DFT results

Formula	Space group	Theory	Orbital magnetic moment of rhodium with spins along the b axis [μB]	Rhodium orbital moment m_orb for S ∥ c [μB]
Cr2RhIr5	Amm2	r2SCAN + SOC	0.021	0.033